First-principles data

Calculations on scandium monotelluride (ScTe) (P4/nmm) with DFT-r2SCAN yield a (ρλ)_ab of 14.33 10⁻¹⁶ Ω m² and a c-axis resistivity–mean free path product of 75.27 10⁻¹⁶ Ω m².